First-principles data

K2Cu2ThSe4 [C2/m]; DFT-r2SCAN; enthalpy of formation: -1.31 eV per atom
BeGeP2 [I-42d], no spin; DFT-r2SCAN; density: 3.41 g/cc; atomisation energy per atom: 3.95 eV per atom
CaTiPd6 [P4/mmm], (001) surface; RPA, on RPBE's structures; H adsorption energy (RPA): -0.71 eV; adsorption energy of CO in the random phase approximation: -1.21 eV; RPA relative adsorption energy Ead(H) − Ead(CO): 0.49 eV
Ga3VO7 [R3m]; HSE06 (on a learned potential's structures, which DFT didn't relax again where its forces were small, with any size correction from that potential's own relaxations, and in HSE06's lattice); copper interstitial migration energy along the most favorable pathway (HSE06): 0.283 eV
β-strontium orthosilicate; r2SCAN+rVV10; density: 4.60 g/cc; formation energy with respect to competing phases: -64 meV per atom; atomisation energy per atom: 6.23 eV per atom; vs observed: Sr2SiO4 (orthorhombic, Pnma): density 4.506 g/cm³
Al₂BeSiN₄ [#121]; a search for surface states (r2SCAN) (remark: may differ on a face or cut of like energy); computed extension of empty surface states into the gap from the conduction band edge: 0.24 eV; computed intrusion of filled surface bands into the bulk gap: 0.66 eV; computed total in-gap energy width of surface states: 0.89 eV
calcium magnesium nitride (CaMg₂N₂) [#164], (0001) surface plane; DFT-r2SCAN; surface energy per unit area: 0.95 J/m²
AlCd₂BiO₆ [#146]; DFT-r2SCAN; B0: 150 GPa
BaSi4O9 [P-6c2], gap: G0W0, wavelength: 193, thickness: 500; r2SCAN with independent particles and G0W0's gap; difference in optical absorption threshold between polarizations: 0.01 eV; linear absorption coefficient at a wavelength of 193 nm: 0.00 per μm; maximum theoretical power conversion efficiency (PCE) of a solar absorber layer 500 nm thick: 0.0 %; ion-clamped dielectric constant within the independent-particle approximation (IPA): 2.52; Abbe number (νd): 103.8
Sn₄CsO₈ [#87]; DFT-r2SCAN; density: 6.39 g/cc; formation energy with respect to competing phases: 40 meV per atom; atomisation energy per atom: 4.58 eV per atom; density of states at the Fermi level: 0.09 per eV per atom
cubic strontium fluoride; r2SCAN+U+rVV10; computed E_gap: 7.52 eV
CsHg2 [Imma]; r2SCAN+rVV10; G: 6 GPa; Young's modulus: 16 GPa
InEu₃O [#221]; DFT-r2SCAN (remark: the magnetic order is undecided); largest site-resolved magnetic moment: 6.67 μ_B; magnetisation μ0M: 0.00 T; unsigned degree of spin polarisation at EF: 0.00 %; lowest energy among non-FM spin configurations, referenced to FM: -1 meV per magnetic atom
Rb3CuSe2 [R-3c], (11-20) surface; r2SCAN+rVV10; surface energy per unit area: 0.27 J/m²
Ga₂V₄CN(10-11) slab [#164]; DFT-r2SCAN; surface energy per unit area: 2.11 J/m²
Pd₅Tb₂Li(110) slab [#139]; DFT-r2SCAN; surface energy per unit area: 1.40 J/m²
TaSe [#166]; DFT-r2SCAN; density: 9.86 g/cc; formation energy with respect to competing phases: 62 meV per atom; atomisation energy per atom: 5.90 eV per atom; density of states at the Fermi level: 0.34 per eV per atom
TiFeLaCaO₆ [#4]; DFT-r2SCAN; V/N: 11.7 A^3/atom
V₂In₂O₇ [#12]; r2SCAN+U (remark: the magnetic order is undecided); magnetization M: 0.18 μ_B/atom
Ti3Sn2 [P4/mbm], (211) surface; DFT-r2SCAN (remark: perhaps lowered by a distortion); surface energy per unit area: 1.15 J/m²
Al₃AgZr₁₂ [#123]; DFT-r2SCAN; density: 6.33 g/cc; formation energy with respect to competing phases: 26 meV per atom; atomisation energy per atom: 5.35 eV per atom; density of states at the Fermi level: 0.91 per eV per atom
aluminum arsenate (AlAsO₄) [#82]; DFT-r2SCAN; dE_g/dT near 300 K (fixed lattice, r2SCAN phonons): -1.760 meV/K
AlPd₄Sb [#62]; DFT-r2SCAN; enthalpy of formation: -0.63 eV per atom
hydroxylborite (Mg₃BO₆H₃); DFT-r2SCAN; density: 2.75 g/cc; formation energy with respect to competing phases: 11 meV per atom; atomisation energy per atom: 5.00 eV per atom
PtCuAsSe₂ [#36]; r2SCAN+rVV10; G: 43 GPa; Young's modulus: 113 GPa
Zn₂Sc₅Sb [#140], face: (1 0 0); r2SCAN+rVV10; surface energy of the most stable (100) termination: 1.48 J/m²; work function of the most stable (100) termination: 3.29 eV
magnesium selenate (MgSeO₄) [#63], (011) surface plane; r2SCAN+U+rVV10; surface energy per unit area: 0.74 J/m²
Ag2HgSiSe4 [I-42m]; r2SCAN+rVV10; density: 6.21 g/cc; formation energy with respect to competing phases: 29 meV per atom; atomisation energy per atom: 3.13 eV per atom
Ca3VN3 [Cmcm]; DFT-HSE06; computed E_gap: 1.89 eV
Pt₅Ge [#12]; DFT (LDA); enthalpy of formation: -0.20 eV per atom
Sn₂Cu₂Ca₃P₄ [#164]; r2SCAN+rVV10; density: 4.27 g/cc; formation energy with respect to competing phases: 10 meV per atom; atomisation energy per atom: 4.09 eV per atom
η2-AlCu [#12]; DFT-PBEsol; density: 5.52 g/cc; formation energy with respect to competing phases: -16 meV per atom; density of states at the Fermi level: 0.20 per eV per atom; vs observed: density 5.31 g/cm³ (η)